* SiH<sub>3</sub>SiHSiH<sub>3</sub> on nickel-terminated δ-Ni<sub>2</sub>Si(100) (axes b < a < c) with a pre-existing CH<sub>2</sub>CHCH<sub>2</sub> coverage of 2.9 per nm², surface cell area 1.05 nm²: r2SCAN+rVV10//rev-vdW-DF2 (remark: the same calculation in rev-vdW-DF2 missed its lab check on clean surfaces; the layer rearranges into a higher form than its reference, and a lower one may exist; an adsorbate has partly split; an adsorbed state may be short-lived; a bond is so stretched that an adsorbate may be little more than its pieces) change in adsorption energy from the clean surface (positive if weaker) 2.25 eV
* amorphous mixed oxide of indium, gallium and zinc in the atomic proportions 3:2:1, H atom (neighbours In at 1.80 Å (which has 5 O); nearest O at 2.49 and 2.54 Å) at interstitial H (charge -1; as H on metal; nearest metals In at 1.8 Å, Ga at 2.4 Å, Ga at 2.9 Å, In at 2.9 Å and Zn at 3.0 Å): DFT-r2SCAN (remark: such values missed their lab check, which had only other elements; a learned potential made the glass; usually not the lowest form at this charge) quadrupole coupling C_Q of ²H 0.044 MHz, field-gradient asymmetry η 0.27
* amorphous In-Zn oxide (In:Zn = 5:1), O atom (neighbours Zn at 2.00 Å (which has 4 O), In at 2.06 Å (4 O), In at 2.18 Å (6 O), In at 2.33 Å (6 O); 3.22 Å from the defect) at an O vacancy (charge 0; the missing O was bonded to 3 In and 1 Zn; nearest metals In at 1.8 Å, Zn at 2.4 Å, In at 2.6 Å, In at 2.7 Å and In at 3.0 Å), 1 eV broadening, energy scale calibrated to ZnO's measured peak: LAK with a full core hole on r2SCAN geometries (remark: not checked against measurements; a learned potential made the glass; it may ionize in a larger cell) peak cross-section of the O K-edge absorption (1st of 3 peaks) 0.96 Mb, peak cross-section of the O K-edge absorption (2nd of 3 peaks) 0.64 Mb, peak cross-section of the O K-edge absorption (3rd of 3 peaks) 0.45 Mb
* F at the Ru(0001)/TiN(001) coincidence interface, 1 solute per 1.01 nm², 16:11 surface unit cell match, twist angle 4.3°, TiN strain 3.1% and -0.2%: DFT-PBEsol (remark: the same calculation in r2SCAN missed its lab check; an idealized interface, with no sites tried inside the TiN) Rice-Wang change in the work of separation per solute atom (negative if embrittling) (solute on the Ru fracture surface) -1.70 eV
* H-terminated Ge(001)-(2×1), reaction GeH3SiH3(g) + H* → GeH3* + SiH4(g) (exchange with a surface group; the two bonds swap partners) at a surface Sn atom next to Ge, 2.56 nm² surface cell: transition-state theory on r2SCAN+rVV10 (remark: not checked against measurements) log10 of the rate of crossing the barrier in s⁻¹ (from the gas at 1 Torr, per free site, 300 °C) -10.0, log10 of the rate of crossing the barrier in s⁻¹ (from the gas at 1 Torr, per free site, 400 °C) -8.2, log10 of the rate of crossing the barrier in s⁻¹ (from the gas at 1 Torr, per free site, 500 °C) -6.8, log10 of the rate constant of crossing the barrier in s⁻¹ (from the adsorbed state, 300 °C) -1.5, log10 of the rate constant of crossing the barrier in s⁻¹ (from the adsorbed state, 400 °C) 0.6, log10 of the rate constant of crossing the barrier in s⁻¹ (from the adsorbed state, 500 °C) 2.2
* amorphous mixed oxide of indium, gallium and zinc in the atomic proportions 1:3:2, O atom (bonded to 1 In, 2 Ga and 1 Zn; 2.70 Å from the defect) at an O vacancy holding two H (charge 0; as two H on metals; the missing O was bonded to 1 Ga and 3 Zn; nearest metals Zn at 1.7 Å, Zn at 2.0 Å, Ga at 2.3 Å, Zn at 2.9 Å and Ga at 3.2 Å): HSE06 on r2SCAN geometries (remark: such values missed their lab check; a learned potential made the glass) quadrupole coupling C_Q of ¹⁷O 2.76 MHz
* amorphous ternary oxide containing indium and zinc in a mole ratio of 2 to 1, Zn atom (bonded to 4 O; 2.61 Å from the defect) at interstitial H (charge -1; as a hydroxyl; nearest metals In at 2.4 Å, In at 2.5 Å, Zn at 2.6 Å, In at 2.7 Å and In at 2.8 Å): LAK on r2SCAN geometries (remark: such values missed their lab check; a learned potential made the glass; it may ionize in a larger cell; metals trap two of the electrons, and in HSE06 such forms are almost never as stable as charge +1; includes a lasting rearrangement of the glass) quadrupole coupling C_Q of ⁶⁷Zn 26.2 MHz
* AlSb (F-43m) with C on 6.25% of the Sb sites (1.1×10²¹ cm⁻³), periodic array of neutral dopants, at the undoped r2SCAN+rVV10 lattice, site symmetry -43m: DFT-r2SCAN (remark: not checked against measurements) mean nearest-neighbor distance of C 2.048 Å, displacement of C from the lattice site 0.00 Å, mean nearest-neighbor distance of the replaced atom in the undoped host 2.667 Å
* 4H-SiC (P63mc) with Mn on 6.25% of the C sites (3.0×10²¹ cm⁻³), periodic array of neutral dopants, site beside 4 Si (hexagonal), at the undoped r2SCAN lattice, site symmetry m, no spin-orbit coupling: LAK on r2SCAN geometries (remark: not checked against measurements; another form is close in energy, and other methods may prefer it; the conduction band edge is ill-defined) shift on doping of the lowest level into which the conduction band edge splits (minority spin) -0.699 eV, spectral weight of the lowest level into which the conduction band edge splits (minority spin) 22 %, shift on doping of the second-lowest level into which the conduction band edge splits (minority spin) 0.073 eV, spectral weight of the second-lowest level into which the conduction band edge splits (minority spin) 22 %, shift on doping of the third-lowest level into which the conduction band edge splits (minority spin) 0.216 eV, spectral weight of the third-lowest level into which the conduction band edge splits (minority spin) 29 %
* H at an interstitial site in amorphous In-W-Zn oxide (In:W:Zn = 3:1:2 at. ratio), realization no. 1 of the 155-atom cell, electron chemical potential at the CBM, atomic reference ½H<sub>2</sub>: DD-PBE0 (remark: a learned potential made the glass; not checked against measurements) formation energy at the most stable site (charge +1) -0.17 eV, formation energy at the most stable site (charge -1, counting only the hydride at -1) -0.19 eV
* hydroxylated wurtzite-structure ZnO(10-10) slab with 3.0 on-top OH, 3.0 bridging OH and 3.0 H<sub>2</sub>O per nm², reaction O-H* + Si2Cl6 → O-Si(SiCl3)Cl2* + HCl (first ligand exchange; SiCl3 = trichlorosilyl), 1.34 nm² surface cell: HSE06-D3(BJ)//r2SCAN+rVV10 (remark: r2SCAN+rVV10 missed its lab check on barriers; a barrierless path may exist; a lower path may exist) transition-state energy (relative to the separated reactants) -0.33 eV, reverse barrier (from an intermediate) 1.02 eV, overall barrier (largest rise from any state to a later one, desorption included) 0.43 eV
* substitutional Nb at the W site 5.1 Å below the Si-terminated (112) surface of tetragonal WSi<sub>2</sub>: rev-vdW-DF2 height of Nb above the clean surface's top atoms -5.10 Å, displacement of Nb from the lattice site 0.01 Å, distance from Nb to the nearest Si 2.60 Å, distance from Nb to the nearest W 3.22 Å, Bader charge of Nb 0.72 e, largest displacement of a host atom 0.18 Å